First-principles data

Within r²SCAN, ZrPd5Sn [P4/mmm] is found to have a 5p orbital population per Sn atom (occupied states) of 2.7 and a tin 5p band centre (filled states only, Fermi level at zero) of -3.75 eV. monoclinic F8In2Ti [C2/m, No. 12] was studied in r²SCAN+U+rVV10, where its D_calc equals 4.26 g cm⁻³. monoclinic HfNa2SnTe4 [P2/m, No. 10] was studied in r²SCAN+rVV10, where its computed energy band gap equals 0.00 eV. Fr2NaScAt6 [Fm-3m] was studied in r²SCAN+rVV10, where its enthalpy of formation equals -1.34 eV per atom.